When Y8ThN6 (R-3) is calculated with r²SCAN, the electrical resistivity due to phonon scattering at room temperature in the direction of highest conductivity, calculated with r²SCAN is 23.45 μΩ cm.

We ran r²SCAN on the (100) surface of CsAu3Ga2 (Pnma) and found that its electron work function is 2.78 eV.

When Sr3In2Ge (Cmcm) is calculated with r2SCAN+rVV10, the ΔHf is -0.62 eV/atom.

When CuAl5Te8 (P-42m) is calculated with r2SCAN+rVV10, the bulk modulus is 39 GPa.

We ran r2SCAN+rVV10 on AgI (P63mc) and found that its calculated bandgap energy is 1.88 eV. In experiments on AgI (wurtzite, P63mc), the band gap is 2.8 eV (300 K).

We ran r2SCAN+U on Sr2CuSb2O8 (C2/m) and found that its ΔHf is -2.10 eV/atom.

We ran r2SCAN+rVV10 on the (130) Er2NiIn2Sn4 surface (Cmmm) (nonmagnetic calculation) and found that its surface energy per unit area is 1.07 J/m^2.

We ran GGA-PBEsol on VPd (P4/mmm) and found that its bulk modulus is 223 GPa.

We ran HSE06, on the structure from r2SCAN+U, of the electrons alone, at long wavelengths on Mg3FeO4 (C2/m) and found that its optical anisotropy Δn is 0.036 and its refractive index (RI) is 1.835.

When Au4In3Pb3 (P3m1) is calculated with r²SCAN, the rigidity modulus is 18 GPa and the tensile modulus is 49 GPa.

When In4AsP3 (Amm2) is calculated with an optimally tuned hybrid (PBE-based), the tuned SR EXX fraction is 22.6 % and the WF spread Ω for the orbital used to tune the hybrid is 3.54 Å².

We ran r²SCAN on Ca6N3IBr2 (P-3m1) and found that its calculated bandgap energy is 2.74 eV.